According to DFT (r2SCAN), half-Heusler HfIrSb has a gap slope with pressure of 55.5 meV/GPa, a calculated gap slope with log volume of -9.38 eV, a calculated least direct gap slope with log volume of -9.38 eV and a hydrostatic bulk modulus of 169 GPa. At the DFT (r2SCAN) level, Ti2Pt2GaBi in I-42d shows a gap slope with pressure of 6.9 meV/GPa, a calculated gap slope with log volume of -0.97 eV, a calculated least direct gap slope with log volume of -0.97 eV and a hydrostatic bulk modulus of 139 GPa. According to DFT (r2SCAN), thortveitite (Sc2Si2O7) has a gap slope with pressure of 28.2 meV/GPa, a calculated gap slope with log volume of -4.81 eV, a calculated least direct gap slope with log volume of -5.60 eV and a hydrostatic bulk modulus of 171 GPa. According to r2SCAN+rVV10, TlSbP2S6 in P21 has a gap slope with pressure of -175 meV/GPa, a calculated gap slope with log volume of 3.65 eV, a calculated least direct gap slope with log volume of 3.50 eV and a hydrostatic bulk modulus of 20.9 GPa. According to DFT (r2SCAN), CuAsP in P21/c has a gap slope with pressure of 5.4 meV/GPa, a calculated gap slope with log volume of -0.47 eV, a calculated least direct gap slope with log volume of -0.55 eV and a hydrostatic bulk modulus of 86.4 GPa. According to DFT (r2SCAN), Ba3Y2O5Cl2 in I4/mmm has a gap slope with pressure of -15.3 meV/GPa, a calculated gap slope with log volume of 1.06 eV, a calculated least direct gap slope with log volume of 1.02 eV and a hydrostatic bulk modulus of 69.4 GPa. At the DFT (r2SCAN) level, Sc(OH)3 in R-3 shows a gap slope with pressure of 28.2 meV/GPa, a calculated gap slope with log volume of -2.18 eV, a calculated least direct gap slope with log volume of -1.01 eV and a hydrostatic bulk modulus of 77.2 GPa. According to r2SCAN+rVV10, MnPS3 in R-3 has a gap slope with pressure of -68.0 meV/GPa, a calculated gap slope with log volume of 1.73 eV, a calculated least direct gap slope with log volume of 1.46 eV, a log moment slope with log volume of 0.08 and a hydrostatic bulk modulus of 25.4 GPa. According to r2SCAN+rVV10, CdAlCl4 in P-1 has a gap slope with pressure of -12.7 meV/GPa, a calculated gap slope with log volume of 0.14 eV, a calculated least direct gap slope with log volume of -0.39 eV and a hydrostatic bulk modulus of 11.1 GPa. At the r2SCAN+U level, Rb5Fe3O6 in I-42d shows a gap slope with pressure of 90.4 meV/GPa, a calculated gap slope with log volume of -3.76 eV, a calculated least direct gap slope with log volume of -3.53 eV, a log moment slope with log volume of 0.07 and a hydrostatic bulk modulus of 41.6 GPa. According to r2SCAN+rVV10, elpasolite Cs2KScCl6 in Fm-3m has a gap slope with pressure of 42.9 meV/GPa, a calculated gap slope with log volume of -0.98 eV, a calculated least direct gap slope with log volume of -1.01 eV and a hydrostatic bulk modulus of 22.9 GPa. At the DFT (r2SCAN) level, NbFeRuAl in F-43m shows a gap slope with pressure of -6.5 meV/GPa, a calculated gap slope with log volume of 1.53 eV, a calculated least direct gap slope with log volume of 3.24 eV and a hydrostatic bulk modulus of 235 GPa. At the DFT (r2SCAN) level, KAuO2 in Cmcm shows a gap slope with pressure of -7.9 meV/GPa, a calculated gap slope with log volume of 0.16 eV, a calculated least direct gap slope with log volume of 0.09 eV and a hydrostatic bulk modulus of 19.7 GPa. At the DFT (r2SCAN) level, Mg6TiO8 in Fm-3m shows a gap slope with pressure of 4.8 meV/GPa, a calculated gap slope with log volume of -0.71 eV, a calculated least direct gap slope with log volume of -0.41 eV and a hydrostatic bulk modulus of 148 GPa. According to r2SCAN+rVV10, C23H28NO3P in P1 has a gap slope with pressure of -29.3 meV/GPa, a calculated gap slope with log volume of 0.34 eV, a calculated least direct gap slope with log volume of -0.09 eV and a hydrostatic bulk modulus of 11.6 GPa. At the DFT (r2SCAN) level, Na3MnH8 in I-42m shows a gap slope with pressure of 38.7 meV/GPa, a calculated gap slope with log volume of -1.50 eV, a calculated least direct gap slope with log volume of -2.13 eV and a hydrostatic bulk modulus of 38.8 GPa.